Relaxed structures from a DFT study of N on O's site near the interface of SiO2 on Si3N4

They can include metastable forms and reference structures, such as a clean host or a free molecule. Learned potentials proposed many of the starting structures, and made any amorphous part.

A periodic cell (H11N82O74Si97, charge -1), relaxed in r2SCAN:
264
Lattice="11.3 0 0 0 11.3 0 0.0291 0.0511 25.4063" pbc="T T T"
O 8.425 9.066 0.014
O 6.215 10.141 0.169
N 1.734 6.406 0.319
Si 6.912 8.673 0.265
Si 3.226 9.575 0.343
O 10.543 10.66 0.268
N 8.657 5.969 0.353
N 10.655 7.837 0.361
O 5.601 5.77 0.529
Si 9.465 2.381 0.611
Si 7.122 5.063 0.705
O 10.962 2.971 0.822
N 4.231 8.184 0.811
N 1.653 9.165 0.865
Si 1.048 2.063 1.005
N 3.704 11.024 1.14
N 8.105 3.239 1.274
Si 5.435 10.884 1.335
Si 9.868 6.62 1.386
Si 3.499 3.808 1.477
N 6.138 1.034 1.676
N 9.153 0.975 1.696
O 2.408 2.587 1.651
Si 10.532 11.202 1.83
Si 1.42 6.109 1.947
N 6.667 7.99 1.851
Si 7.638 1.634 2.046
N 11.083 5.498 1.977
N 0.569 0.941 2.187
N 4.876 3.481 2.239
N 2.62 4.996 2.364
Si 5.039 8.341 2.372
N 7.182 5.314 2.489
Si 1.2 9.166 2.548
N 10.879 9.808 2.777
N 5.156 9.973 2.838
Si 5.404 2.102 2.891
Si 7.917 3.881 2.937
N 9.146 7.183 2.949
H 10.158 9.098 2.894
Si 3.697 10.915 2.947
Si 7.397 6.948 2.999
N 1.37 7.527 3.075
Si 10.911 4.601 3.44
H 3.7 6.708 3.404
N 7.064 2.453 3.489
N 2.277 10.13 3.519
N 4.391 7.398 3.673
N 4.249 1.091 3.785
Si 0.63 1.697 3.812
N 0.815 3.424 3.754
N 9.446 3.79 3.765
Si 2.339 4.234 3.864
H 9.632 1.815 4.081
N 10.383 1.231 4.42
Si 9.643 6.718 4.554
N 6.802 7.367 4.63
N 11.128 5.959 4.653
Si 1.305 6.895 4.717
N 2.39 5.656 4.768
N 1.843 1.111 4.921
Si 3.419 1.807 5.147
N 3.319 3.471 5.059
N 8.427 5.526 5.146
Si 1.81 10.682 5.092
H 7.44 2.398 5.22
Si 5.208 7.155 5.162
Si 9.026 3.99 5.483
N 0.251 10.36 5.683
Si 10.228 0.284 5.775
N 9.248 7.745 5.898
N 8.056 2.683 5.999
Si 3.261 4.946 5.986
N 4.831 5.617 6.042
Si 7.765 6.811 5.953
N 1.795 7.682 6.224
N 3.017 10.12 6.235
N 8.873 10.657 6.292
H 10.857 4.96 6.384
H 5.51 10.649 6.42
N 5.012 8.237 6.559
N 4.105 1.502 6.726
N 10.166 4.279 6.685
Si 3.301 8.498 6.792
Si 9.256 9.061 6.919
Si 4.235 11.1 6.966
N 10.7 0.842 7.307
N 2.235 5.154 7.406
N 6.967 6.526 7.426
Si 0.311 10.62 7.382
Si 5.755 5.242 7.451
Si 7.436 2.47 7.572
N 6.027 3.515 7.675
Si 1.78 6.777 7.75
N 7.652 9.141 7.771
Si 7.938 10.875 7.758
N 6.759 0.848 7.929
Si 6.283 8.112 7.854
N 10.718 9.278 7.987
Si 4.632 2.521 8.096
N 1.591 0.181 8.157
N 0.555 3.135 8.316
Si 10.224 3.781 8.275
N 3.119 7.675 8.336
Si 0.494 1.471 8.412
N 8.893 2.707 8.541
Si 1.925 4.048 8.659
N 4.185 10.808 8.704
N 3.238 3.08 8.906
N 4.863 5.524 8.869
N 0.547 6.936 8.972
Si 5.627 0.345 9.24
N 8.842 11.159 9.198
Si 0.212 8.594 9.321
Si 4.255 7.002 9.444
Si 2.57 10.947 9.437
N 5.576 8.132 9.473
Si 9.376 1.451 9.608
N 10.193 4.838 9.629
H 5.237 4.972 9.634
N 5.065 1.831 9.724
N 1.673 9.531 9.888
N 11.058 1.236 9.983
N 1.677 4.811 10.201
H 9.339 4.817 10.168
Si 0.218 5.725 10.234
N 6.439 10.634 10.311
Si 3.547 2.284 10.43
N 2.391 0.979 10.682
Si 8.023 11.168 10.685
Si 5.836 9.125 10.845
N 10.885 8.679 10.917
N 8.414 1.565 11.012
N 3.834 6.491 11.049
H 8.777 7.041 11.08
Si 0.64 0.843 11.376
Si 2.905 5.016 11.37
Si 1.158 9.201 11.485
N 3.683 3.482 11.713
Si 9.961 7.537 11.794
N 11.146 6.242 11.875
O 7.01 8.724 11.94
N 4.44 9.184 11.923
N 8.695 10.728 12.232
Si 3.749 7.639 12.325
N 0.941 10.665 12.301
N 2.02 8.004 12.422
Si 9.084 1.139 12.505
N 10.778 1.577 12.606
O 2.219 5.407 12.809
O 5.662 4.762 12.905
Si 1.138 6.607 12.961
Si 7.42 9.926 13
N 6.083 11.067 13.04
Si 4.584 3.555 13.22
N 9.63 8.181 13.343
Si 4.596 10.262 13.319
H 10.182 9.018 13.507
O 3.259 11.163 13.538
O 5.469 2.264 13.561
O 8.08 1.596 13.723
N 4.676 7.058 13.749
Si 1.701 10.751 13.82
Si 6.04 5.979 13.906
O 7.491 6.769 13.913
Si 6.527 1.142 13.964
Si 0.153 1.889 14.119
O 1.323 2.995 14.066
O 0.838 6.885 14.546
Si 8.436 7.969 14.542
O 3.678 3.767 14.591
O 0.88 0.538 14.659
O 1.574 9.422 14.697
N 7.567 9.453 14.654
N 4.839 9.559 14.902
O 10.37 2.33 15.213
Si 4.538 7.924 15.24
Si 2.31 3.28 15.335
O 6.222 5.174 15.317
O 6.377 0.543 15.48
Si 1.561 8.017 15.477
Si 6.284 10.199 15.63
O 3.079 7.6 15.841
O 9.16 7.819 15.978
O 2.486 1.887 16.204
O 1.538 4.37 16.302
O 5.684 7.432 16.307
Si 6.381 6.002 16.697
Si 10.326 2.08 16.806
O 10.56 5.838 16.835
O 0.866 8.261 16.905
O 8.823 1.635 17.113
Si 9.353 6.832 17.242
O 6.19 9.967 17.239
O 0.148 1.025 17.267
Si 0.309 4.713 17.34
O 7.881 6.124 17.309
Si 1.757 0.939 17.359
O 2.023 10.616 17.469
O 10.67 3.431 17.595
O 5.518 5.196 17.753
Si 1.285 9.293 18.103
O 4.748 2.867 18.355
Si 8.048 1.848 18.506
O 6.912 0.755 18.63
O 7.346 3.309 18.558
Si 5.892 10.835 18.581
O 4.439 0.232 18.688
O 2.333 1.636 18.71
Si 5.874 3.973 18.733
O 9.704 7.56 18.66
O 11.16 9.745 18.734
O 0.891 5.159 18.761
Si 3.903 1.706 19.107
O 2.197 8.463 19.183
Si 10.026 8.905 19.538
O 9.141 1.553 19.653
O 8.62 9.675 19.736
O 6.087 9.946 19.919
O 5.854 4.683 20.174
O 3.933 6.597 20.197
Si 0.942 4.996 20.369
Si 2.607 7.513 20.461
O 4.061 2.128 20.656
O 2.047 3.857 20.672
Si 7.434 9.975 20.824
O 1.411 6.476 20.864
O 10.822 4.521 21.02
O 10.641 8.789 21.042
Si 4.951 5.67 21.09
Si 9.07 1.084 21.206
O 7.733 0.165 21.442
Si 3.297 3.268 21.521
O 10.306 0.111 21.587
O 2.944 8.475 21.724
O 5.885 6.646 21.944
O 9.098 2.523 21.963
O 4.147 4.572 21.979
O 7.313 8.877 21.987
Si 10.882 9.996 22.137
Si 10.262 3.626 22.282
O 1.165 10.262 22.384
O 2.817 2.454 22.81
O 0.169 2.699 22.792
Si 6.921 7.529 22.818
O 8.293 6.679 23.016
Si 2.216 9.175 22.982
O 9.755 4.611 23.454
O 10.138 9.499 23.475
Si 1.519 2.917 23.63
O 1.615 4.575 23.745
O 1.268 8.1 23.749
Si 8.566 5.498 24.109
O 3.784 6.491 24.067
O 3.247 9.743 24.098
N 6.243 7.849 24.348
O 7.246 4.607 24.472
H 9.276 2.088 24.612
Si 2.647 5.46 24.655
O 1.454 1.875 24.859
Si 4.934 7.033 25.118
Si 9.981 9.322 25.074
O 3.493 4.266 25.327
Si 1.028 7.916 25.339

A periodic cell (H11N82O74Si97, charge +1), relaxed in r2SCAN:
264
Lattice="11.3 0 0 0 11.3 0 0.0291 0.0511 25.4063" pbc="T T T"
O 6.25 10.122 0.117
Si 6.901 8.629 0.232
N 1.784 6.446 0.329
Si 3.21 9.712 0.296
O 10.584 10.6 0.293
N 8.853 6.076 0.38
N 10.701 7.866 0.418
Si 9.657 2.245 0.644
O 5.032 5.933 0.795
N 4.189 8.352 0.815
O 11.098 2.948 0.931
N 1.673 9.228 0.871
Si 1.172 2.019 1.043
Si 6.148 4.788 1.034
N 3.757 11.136 1.085
N 8.319 3.078 1.247
Si 3.498 3.833 1.319
Si 5.494 10.91 1.264
Si 9.988 6.631 1.461
N 6.263 1.035 1.595
O 2.575 2.541 1.666
N 5.111 3.528 1.734
N 9.277 0.853 1.793
N 6.65 7.99 1.84
Si 10.646 11.125 1.859
Si 7.784 1.577 2.029
N 11.208 5.52 2.023
Si 1.534 6.125 1.955
N 0.691 0.889 2.212
N 2.731 4.964 2.333
N 7.187 5.29 2.369
Si 5.041 8.418 2.367
Si 1.309 9.176 2.57
Si 5.534 2.155 2.715
Si 8.077 3.868 2.751
N 10.988 9.767 2.837
N 5.201 10.059 2.795
Si 7.428 6.944 2.937
Si 3.752 11.019 2.878
N 9.174 7.129 2.979
H 10.264 9.068 2.967
N 1.487 7.533 3.077
N 7.105 2.541 3.381
Si 10.997 4.622 3.461
H 3.643 6.881 3.455
N 2.384 10.174 3.507
N 4.315 1.267 3.627
N 0.891 3.428 3.747
N 9.498 3.857 3.725
N 4.428 7.471 3.684
Si 0.716 1.695 3.821
Si 2.401 4.241 3.845
H 9.7 1.746 3.999
N 10.47 1.279 4.446
Si 9.688 6.722 4.595
N 6.845 7.295 4.598
N 2.44 5.667 4.733
N 11.184 5.986 4.676
Si 1.362 6.915 4.723
N 1.961 1.135 4.902
N 3.443 3.516 4.997
Si 3.532 1.852 5.102
Si 1.895 10.708 5.089
H 7.402 2.42 5.2
N 8.497 5.528 5.221
Si 5.244 7.167 5.16
Si 9.042 3.946 5.433
N 0.33 10.393 5.668
Si 10.284 0.295 5.771
N 9.267 7.772 5.896
N 8.054 2.668 5.955
Si 3.309 4.971 5.968
N 4.87 5.65 6.042
Si 7.8 6.828 5.975
N 1.857 7.698 6.212
N 3.079 10.138 6.233
H 10.927 4.881 6.312
N 8.919 10.677 6.285
H 5.556 10.648 6.43
N 10.228 4.206 6.614
N 5.069 8.248 6.555
N 4.184 1.523 6.684
Si 3.352 8.521 6.792
Si 9.298 9.087 6.928
Si 4.286 11.123 6.975
N 10.75 0.854 7.294
N 2.271 5.163 7.374
N 7.001 6.546 7.437
Si 0.37 10.635 7.372
Si 5.791 5.258 7.463
Si 7.46 2.475 7.553
N 6.061 3.534 7.655
Si 1.822 6.792 7.741
N 7.695 9.162 7.767
Si 7.98 10.899 7.763
N 6.793 0.863 7.926
Si 6.335 8.131 7.888
N 10.764 9.296 7.964
Si 4.669 2.539 8.093
N 1.635 0.203 8.153
Si 10.24 3.792 8.249
N 0.574 3.16 8.284
N 3.172 7.685 8.323
Si 0.529 1.483 8.413
N 8.919 2.716 8.507
Si 1.959 4.067 8.644
N 4.217 10.835 8.701
N 3.256 3.078 8.882
N 4.892 5.534 8.87
N 0.585 6.955 8.943
N 8.881 11.179 9.199
Si 5.66 0.365 9.251
Si 0.243 8.61 9.314
Si 2.599 10.965 9.448
Si 4.293 7.012 9.464
N 5.611 8.145 9.483
Si 9.396 1.479 9.612
N 10.205 4.88 9.565
H 5.246 4.968 9.634
N 5.093 1.857 9.715
N 1.703 9.539 9.875
N 11.087 1.28 9.973
H 9.343 4.883 10.094
N 1.694 4.825 10.172
Si 0.237 5.747 10.209
N 6.471 10.643 10.302
Si 3.566 2.297 10.432
N 2.411 0.993 10.675
Si 8.052 11.181 10.696
N 10.9 8.692 10.897
Si 5.859 9.143 10.866
N 8.43 1.587 11
N 3.844 6.498 11.046
H 8.786 7.065 11.039
Si 0.646 0.867 11.392
Si 2.914 5.02 11.369
Si 1.172 9.213 11.481
N 3.669 3.481 11.715
N 11.152 6.256 11.838
Si 9.96 7.552 11.777
O 7.038 8.746 11.942
N 4.453 9.188 11.919
N 8.705 10.759 12.245
Si 3.756 7.647 12.333
N 0.948 10.681 12.283
N 2.024 8.009 12.406
Si 9.079 1.175 12.514
N 10.782 1.606 12.601
O 2.209 5.408 12.79
O 5.608 4.756 12.923
Si 1.135 6.612 12.947
Si 7.432 9.945 13.02
N 6.085 11.075 13.038
Si 4.538 3.55 13.263
N 9.611 8.173 13.329
Si 4.603 10.262 13.33
H 10.191 8.981 13.538
O 3.256 11.15 13.531
O 5.419 2.255 13.593
O 8.046 1.636 13.7
N 4.651 7.062 13.757
Si 1.697 10.756 13.817
Si 6.01 5.973 13.917
O 7.458 6.764 13.896
Si 6.507 1.151 13.976
Si 0.119 1.902 14.143
O 1.225 3.07 14.165
O 0.82 6.883 14.523
Si 8.413 7.951 14.535
O 0.89 0.562 14.637
O 3.613 3.76 14.62
O 1.527 9.422 14.678
N 7.565 9.451 14.664
N 4.839 9.557 14.907
O 10.271 2.232 15.208
O 6.192 5.167 15.321
Si 4.511 7.926 15.254
Si 2.257 3.292 15.414
O 6.379 0.536 15.486
Si 1.524 8.019 15.468
Si 6.279 10.194 15.651
O 3.044 7.621 15.839
O 9.126 7.778 15.969
O 2.435 1.869 16.229
O 5.64 7.412 16.326
O 1.521 4.357 16.442
Si 6.334 5.978 16.713
Si 10.242 2.013 16.806
O 10.506 5.791 16.815
O 0.802 8.244 16.883
O 8.747 1.564 17.145
Si 9.31 6.79 17.235
O 0.085 0.974 17.256
O 7.831 6.102 17.326
O 6.155 9.957 17.256
Si 1.692 0.904 17.364
Si 0.215 4.671 17.401
O 1.966 10.58 17.471
O 10.583 3.373 17.576
O 5.469 5.149 17.754
Si 1.204 9.268 18.093
O 4.686 2.804 18.352
Si 7.974 1.798 18.537
O 7.279 3.263 18.587
Si 5.83 10.78 18.624
O 4.374 0.171 18.747
O 6.836 0.71 18.704
O 2.26 1.588 18.722
Si 5.801 3.919 18.733
O 9.676 7.507 18.656
O 11.078 9.725 18.719
O 0.613 5.128 18.886
Si 3.829 1.657 19.114
O 2.074 8.414 19.191
Si 9.976 8.852 19.53
O 9.06 1.502 19.691
O 8.555 9.578 19.764
O 6.025 9.853 19.944
O 5.73 4.622 20.183
O 3.81 6.55 20.168
Si 0.739 4.979 20.489
Si 2.493 7.469 20.461
O 3.937 2.126 20.656
O 1.835 3.809 20.714
O 1.306 6.447 20.938
Si 7.371 9.854 20.851
O 10.614 8.749 21.034
Si 4.813 5.621 21.063
Si 8.976 0.999 21.226
O 10.653 4.548 21.273
Si 3.135 3.247 21.495
O 7.675 11.335 21.489
O 10.251 0.073 21.594
O 2.892 8.445 21.709
O 8.959 2.413 22.021
O 3.973 4.558 21.966
O 5.732 6.584 21.957
O 7.274 8.726 22.012
Si 10.847 9.964 22.109
Si 10.043 3.554 22.442
O 1.125 10.261 22.359
O 2.668 2.446 22.797
Si 6.797 7.404 22.839
Si 2.19 9.193 22.943
O 11.283 2.673 22.98
O 8.054 6.432 23.173
O 10.137 9.457 23.473
Si 1.408 2.919 23.655
O 9.346 4.329 23.691
O 1.464 4.599 23.74
O 1.269 8.128 23.769
O 3.688 6.549 24.008
O 3.217 9.805 24.057
Si 8.307 5.368 24.389
N 6.148 7.77 24.394
Si 2.554 5.489 24.559
H 9.574 1.799 24.684
O 1.511 1.867 24.892
O 6.903 4.703 24.964
Si 4.727 7.165 25.125
Si 9.973 9.307 25.06
O 3.389 4.24 25.178
Si 1.074 7.96 25.354
O 8.45 9.039 25.379

A periodic cell (H11N82O74Si97, charge +3), relaxed in r2SCAN:
264
Lattice="11.3 0 0 0 11.3 0 0.0291 0.0511 25.4063" pbc="T T T"
N 9.445 6.522 0.126
O 8.379 9.108 0.058
O 6.155 10.1 0.088
Si 6.869 8.647 0.242
N 1.707 6.36 0.296
N 10.522 7.733 0.256
Si 3.145 9.625 0.303
O 10.629 10.571 0.274
Si 9.67 2.282 0.64
O 5.108 5.873 0.717
N 4.157 8.282 0.833
N 1.575 9.107 0.844
Si 1.201 2.034 1.022
O 11.117 2.964 0.952
Si 6.302 4.832 1.043
N 3.689 11.071 1.084
Si 5.442 10.903 1.245
N 8.32 3.093 1.275
Si 3.572 3.834 1.277
N 6.259 1.009 1.573
O 2.618 2.55 1.633
N 9.289 0.855 1.744
N 5.195 3.531 1.682
Si 10.041 6.618 1.684
Si 10.658 11.131 1.836
Si 1.565 6.086 1.948
N 6.652 7.968 1.854
Si 7.785 1.557 2.007
N 11.226 5.481 2.11
N 0.715 0.883 2.184
N 2.784 4.952 2.313
N 7.237 5.294 2.45
Si 5.027 8.392 2.369
Si 1.273 9.125 2.563
Si 5.544 2.142 2.691
Si 8.076 3.84 2.807
N 10.966 9.752 2.803
N 5.172 10.041 2.78
Si 3.716 10.994 2.871
Si 7.41 6.941 2.994
N 9.173 7.131 3.075
N 1.46 7.491 3.078
H 10.215 9.141 3.094
N 7.113 2.49 3.388
Si 11.018 4.577 3.548
H 3.683 6.815 3.461
N 2.357 10.127 3.494
N 4.306 1.254 3.597
N 4.436 7.446 3.699
Si 0.735 1.661 3.804
N 0.923 3.395 3.754
N 9.504 3.835 3.781
Si 2.44 4.213 3.82
H 9.718 1.746 3.993
N 10.479 1.243 4.418
N 2.451 5.638 4.718
N 11.193 5.952 4.742
Si 9.7 6.685 4.696
Si 1.373 6.883 4.733
N 6.849 7.287 4.653
N 1.973 1.098 4.89
N 3.464 3.492 4.992
Si 3.543 1.825 5.089
Si 1.887 10.673 5.079
H 7.407 2.373 5.214
Si 5.236 7.145 5.184
N 8.499 5.505 5.3
Si 9.033 3.909 5.474
N 0.32 10.366 5.662
Si 10.277 0.275 5.756
N 8.048 2.63 5.977
Si 3.302 4.943 5.969
Si 7.791 6.817 6.034
N 9.266 7.748 5.961
N 4.859 5.636 6.062
N 1.857 7.673 6.215
N 3.07 10.117 6.232
N 8.916 10.662 6.297
H 10.932 4.856 6.351
H 5.548 10.609 6.443
N 5.05 8.22 6.584
N 4.185 1.498 6.677
N 10.229 4.183 6.65
Si 3.332 8.508 6.804
Si 9.292 9.082 6.965
Si 4.277 11.101 6.979
N 10.753 0.853 7.269
N 2.25 5.143 7.367
Si 0.369 10.625 7.364
Si 5.773 5.242 7.492
N 6.981 6.532 7.482
Si 7.439 2.461 7.572
N 6.043 3.52 7.662
Si 1.802 6.772 7.746
N 7.682 9.153 7.783
Si 7.963 10.889 7.767
N 6.78 0.848 7.938
Si 6.326 8.12 7.927
N 10.758 9.303 7.981
Si 4.651 2.519 8.093
N 1.623 0.191 8.158
N 0.542 3.155 8.312
Si 10.207 3.792 8.296
N 3.149 7.676 8.339
Si 0.511 1.468 8.414
N 8.894 2.711 8.526
Si 1.948 4.062 8.653
N 4.203 10.819 8.704
N 3.232 3.054 8.874
N 4.86 5.519 8.887
N 0.561 6.943 8.94
N 8.866 11.178 9.205
Si 5.642 0.35 9.264
Si 0.236 8.598 9.323
Si 4.277 7 9.487
N 5.591 8.135 9.503
Si 2.592 10.961 9.453
Si 9.373 1.48 9.633
N 10.179 4.881 9.599
N 5.075 1.844 9.714
H 5.201 4.947 9.654
N 1.701 9.523 9.877
N 11.071 1.264 9.968
H 9.324 4.888 10.14
N 1.682 4.823 10.175
Si 0.223 5.745 10.224
N 6.46 10.629 10.305
Si 3.554 2.293 10.439
N 2.393 0.99 10.674
Si 8.034 11.172 10.713
N 10.903 8.684 10.908
Si 5.845 9.136 10.885
N 8.411 1.577 11.015
H 8.776 7.075 11.047
N 3.825 6.492 11.062
Si 0.636 0.861 11.402
Si 2.9 5.012 11.385
Si 1.175 9.201 11.496
N 3.666 3.481 11.71
N 11.144 6.264 11.845
Si 9.944 7.555 11.796
O 7.028 8.736 11.949
N 4.436 9.188 11.924
Si 3.75 7.644 12.35
N 0.956 10.676 12.281
N 8.699 10.747 12.25
N 2.018 7.997 12.412
Si 9.077 1.164 12.528
N 10.778 1.6 12.596
O 2.192 5.397 12.8
O 5.606 4.764 12.918
Si 1.126 6.606 12.967
Si 7.422 9.935 13.027
N 6.08 11.071 13.034
Si 4.546 3.551 13.261
N 9.603 8.177 13.344
Si 4.593 10.27 13.329
O 3.248 11.158 13.537
O 5.429 2.253 13.563
H 10.21 8.957 13.58
O 8.05 1.623 13.712
N 4.65 7.067 13.762
Si 1.691 10.758 13.833
Si 6.013 5.969 13.925
O 7.455 6.766 13.896
Si 6.505 1.152 13.976
Si 0.121 1.907 14.141
O 1.259 3.041 14.119
O 0.81 6.887 14.534
O 0.857 0.547 14.638
O 3.626 3.76 14.61
Si 8.405 7.945 14.552
O 1.534 9.412 14.669
N 7.544 9.443 14.668
N 4.836 9.556 14.901
O 10.286 2.277 15.199
O 6.185 5.17 15.33
Si 4.506 7.922 15.267
Si 2.263 3.286 15.392
O 6.364 0.538 15.481
Si 1.518 8.02 15.483
Si 6.274 10.201 15.662
O 3.04 7.62 15.846
O 9.123 7.795 15.979
O 2.429 1.87 16.213
O 5.655 7.429 16.315
O 1.513 4.367 16.383
Si 6.337 5.991 16.719
Si 10.247 2.045 16.802
O 10.513 5.817 16.818
O 0.793 8.261 16.888
O 8.748 1.6 17.125
O 0.078 0.993 17.246
Si 9.31 6.802 17.245
O 7.835 6.106 17.321
O 6.146 9.964 17.257
Si 1.684 0.922 17.364
Si 0.233 4.69 17.373
O 1.959 10.599 17.464
O 10.597 3.4 17.576
O 5.45 5.201 17.765
Si 1.202 9.289 18.094
O 4.663 2.85 18.324
Si 7.966 1.843 18.511
O 7.263 3.301 18.543
Si 5.819 10.825 18.602
O 4.364 0.215 18.69
O 6.839 0.742 18.673
O 2.249 1.619 18.716
Si 5.788 3.951 18.719
O 9.655 7.533 18.662
O 11.075 9.744 18.721
O 0.699 5.15 18.835
Si 3.824 1.693 19.087
O 2.094 8.434 19.173
Si 9.954 8.886 19.521
O 9.047 1.576 19.68
O 8.54 9.626 19.767
O 6 9.919 19.935
O 5.74 4.63 20.181
O 3.855 6.589 20.194
Si 0.8 4.995 20.435
Si 2.517 7.492 20.439
O 3.975 2.14 20.634
O 1.891 3.831 20.696
Si 7.346 9.941 20.834
O 1.337 6.463 20.911
O 10.593 8.786 21.028
Si 4.847 5.634 21.072
Si 8.962 1.077 21.212
O 10.703 4.559 21.19
O 7.658 0.119 21.472
Si 3.18 3.257 21.482
O 10.23 0.132 21.587
O 2.874 8.48 21.692
O 8.963 2.494 22.021
O 4.007 4.57 21.983
O 5.796 6.566 21.981
O 7.202 8.84 22.015
Si 10.805 10.013 22.082
Si 10.101 3.604 22.377
O 1.075 10.275 22.408
O 2.7 2.435 22.773
Si 6.815 7.486 22.811
O 11.3 2.671 22.925
Si 2.139 9.179 22.924
O 8.193 6.663 23.104
O 10.04 9.494 23.432
Si 1.423 2.899 23.604
O 9.504 4.495 23.616
O 1.479 4.58 23.69
O 1.204 8.067 23.701
O 3.672 6.558 24.013
O 3.157 9.734 24.076
Si 8.604 5.649 24.286
N 6.172 7.769 24.393
Si 2.562 5.455 24.517
H 9.58 1.893 24.661
O 1.499 1.875 24.869
Si 9.894 9.383 25.005
O 3.415 4.229 25.141
O 7.319 5.05 25.118
Si 4.749 7.14 25.105
Si 1.011 7.855 25.267
